DFT results

| Crystal | Space group | Functional | Remark | Result |
|---|---|---|---|---|
| RuCuP | F$\bar{4}$3m, No. 216 | r2SCAN | - | elastic constant C44 67.28 GPa; Poisson's ratio (Hill average) 0.352; longitudinal speed of sound in a polycrystal 6.022 km/s; transverse speed of sound in a polycrystal 2.879 km/s; elastic Debye temperature 405.7 K |
| Ba2InSbO6 | P4/mmm | MACE-MPA-0 (machine-learned potential) | - | elastic constant C44 64.94 GPa; Poisson's ratio (Hill average) 0.236; longitudinal speed of sound in a polycrystal 5.525 km/s; transverse speed of sound in a polycrystal 3.249 km/s; elastic Debye temperature 434.2 K |
| NaBeBi | P4/nmm, No. 129 | SevenNet-0 (machine-learned potential) | - | elastic constant C44 6.87 GPa; Poisson's ratio (Hill average) 0.331; longitudinal speed of sound in a polycrystal 2.320 km/s; transverse speed of sound in a polycrystal 1.166 km/s; elastic Debye temperature 134.4 K |
| V$_{2}$Fe$_{2}$PtNi$_{3}$ | I4mm, No. 107 | PET-OMat-S (machine-learned potential) | - | elastic constant C44 122.9 GPa; Poisson's ratio (Hill average) 0.291; longitudinal speed of sound in a polycrystal 5.575 km/s; transverse speed of sound in a polycrystal 3.028 km/s; elastic Debye temperature 437.1 K |
| ZnPtSn | F-43m | PBEsol | - | elastic constant C44 28.85 GPa; Poisson's ratio (Hill average) 0.408; longitudinal speed of sound in a polycrystal 3.753 km/s; transverse speed of sound in a polycrystal 1.480 km/s; elastic Debye temperature 186.2 K |
| Fe2GaC | P63/mmc | SevenNet-0 (machine-learned potential) | not the ground state | elastic constant C44 34.22 GPa; Poisson's ratio (Hill average) 0.367; longitudinal speed of sound in a polycrystal 5.078 km/s; transverse speed of sound in a polycrystal 2.329 km/s; elastic Debye temperature 353.0 K |
| MgNi4Ga3 | R-3m | MACE-MPA-0 (machine-learned potential) | - | elastic constant C44 34.34 GPa; Poisson's ratio (Hill average) 0.362; longitudinal speed of sound in a polycrystal 4.982 km/s; transverse speed of sound in a polycrystal 2.314 km/s; elastic Debye temperature 332.3 K |
| Ta$_{3}$Mn$_{8}$Mg | P3m1, No. 156 | MACE-MPA-0 (machine-learned potential) | - | elastic constant C44 54.79 GPa; Poisson's ratio (Hill average) 0.356; longitudinal speed of sound in a polycrystal 5.036 km/s; transverse speed of sound in a polycrystal 2.380 km/s; elastic Debye temperature 338.2 K |
| Sc$_{4}$RhCo$_{3}$ | P4/mmm, No. 123 | SevenNet-l3i5 (machine-learned potential) | - | elastic constant C44 19.42 GPa; Poisson's ratio (Hill average) 0.407; longitudinal speed of sound in a polycrystal 5.333 km/s; transverse speed of sound in a polycrystal 2.108 km/s; elastic Debye temperature 283.9 K |
| Ti$_{3}$Co$_{2}$Cu$_{3}$ | P$\bar{6}$2m, No. 189 | MACE-MPA-0 (machine-learned potential) | - | elastic constant C44 51.49 GPa; Poisson's ratio (Hill average) 0.322; longitudinal speed of sound in a polycrystal 5.338 km/s; transverse speed of sound in a polycrystal 2.737 km/s; elastic Debye temperature 382.6 K |
| Sc3O4At | P4/mmm | PET-MAD-S 1.6 (machine-learned potential) | - | elastic constant C44 18.18 GPa; Poisson's ratio (Hill average) 0.261 |
| K$_{3}$In$_{2}$Br$_{5}$ | I4/mmm, No. 139 | PET-OMat-S (machine-learned potential) | - | elastic constant C44 4.43 GPa; Poisson's ratio (Hill average) 0.299; longitudinal speed of sound in a polycrystal 2.719 km/s; transverse speed of sound in a polycrystal 1.457 km/s; elastic Debye temperature 144.6 K |
| Ti$_{2}$AgAl$_{3}$ | P6$_{3}$/mmc, No. 194 | EAM (force field) | doubtful: it relaxed to a cell whose proportions differ from the given one's by over 8% | elastic constant C44 13.43 GPa; Poisson's ratio (Hill average) 0.390; longitudinal speed of sound in a polycrystal 4.835 km/s; transverse speed of sound in a polycrystal 2.055 km/s; elastic Debye temperature 266.3 K |
| Cu$_{7}$Pd$_{2}$ | P$\bar{3}$1m, No. 162 | EAM (force field) | - | elastic constant C44 26.84 GPa; Poisson's ratio (Hill average) 0.392; longitudinal speed of sound in a polycrystal 4.184 km/s; transverse speed of sound in a polycrystal 1.764 km/s; elastic Debye temperature 254.9 K |
| LiTaO$_{2}$ | R3m, No. 160 | SevenNet-l3i5 (machine-learned potential) | - | elastic constant C44 6.08 GPa; Poisson's ratio (Hill average) 0.394 |
| CrRh2Ni9 | P4/mmm | SevenNet-l3i5 (machine-learned potential) | - | elastic constant C44 108.9 GPa; Poisson's ratio (Hill average) 0.333; longitudinal speed of sound in a polycrystal 5.694 km/s; transverse speed of sound in a polycrystal 2.847 km/s; elastic Debye temperature 421.0 K |